Calculated properties

At the OFR2 level, FeBe3 (Pm-3m) shows a density of 4.11 g/cm³ and a states at Fermi level of 0.25 per eV per atom.